## O vacancy at the 180° domain wall on (010) in polar orthorhombic (Pca2₁) HfO₂, with the tetragonal pattern kept and the polar layers in register, at +1% biaxial strain across the polar axis, charge 0, defect at (0.25, 0.75, 0.25) of the non-polar parent's cell, 3-fold O site, one defect per 53 Å² of wall, wall moving with oxygen staying in its cation tetrahedron
LDA on r²SCAN+rVV10 geometries results
remark: not checked against measurements; may be far too low, as this method favours a form midway through the step
easier-direction activation barrier for a domain-wall step across the defect: 0.141 eV
Ea for the wall step through the defect, harder direction: 0.141 eV
intrinsic domain-wall motion barrier (no defect) for the same wall area: 0.255 eV

## Mg substituting for Hf at the 180° domain wall on (100) in ferroelectric orthorhombic (Pca2_1) HfO₂, tetragonal mode preserved across the wall, polar layers in registry, charge state -2, defect at (0, 0, 0) in the nonpolar parent cell, one defect per 51 Å² of wall, wall motion with O remaining inside its cation tetrahedron
PBEsol on r²SCAN+rVV10 geometries results
remark: not checked against measurements; the fixed cell favours places midway through a step; depends on the cell's width; uncorrected for its images' field, which can attract the wall
easier-direction activation barrier for a domain-wall step across the defect: 0.298 eV
Ea for the wall step through the defect, harder direction: 0.302 eV
overall energy barrier for the domain wall to pass the defect, easier direction: 0.347 eV
overall energy barrier for the domain wall to pass the defect, harder direction: 0.350 eV

## substitutional Zn on the Ga site at the 180° domain wall lying in the (21-30) plane of wurtzite GaN, IDB* wall with one kink per 2.5 unit cells, moving by kink propagation, q = -1, wall area per defect 87 Å²
HSE06 on r²SCAN+rVV10 geometries results
remark: not checked against measurements; uncorrected for its images' field, which can attract the wall
easier-direction activation barrier for a domain-wall step across the defect: 1.077 eV
Ea for the wall step through the defect, harder direction: 1.080 eV
overall energy barrier for the domain wall to pass the defect, easier direction: 1.255 eV
overall energy barrier for the domain wall to pass the defect, harder direction: 1.299 eV

## La substituting for Hf at the 180° domain wall on (010) in ferroelectric orthorhombic (Pca2_1) HfO₂, with the tetragonal pattern reversed and the polar layers in register, which is locally Pbca, at +1% biaxial strain across the polar axis, charge -1, defect at (0, 0, 0) of the non-polar parent's cell, one defect per 53 Å² of wall, wall moving with oxygen crossing the cation plane
HSE06 on r²SCAN+rVV10 geometries results
remark: not checked against measurements; uncorrected for its images' field, which can attract the wall
easier-direction activation barrier for a domain-wall step across the defect: 0.978 eV
Ea for the wall step through the defect, harder direction: 1.032 eV
overall energy barrier for the domain wall to pass the defect, easier direction: 1.064 eV
overall energy barrier for the domain wall to pass the defect, harder direction: 1.148 eV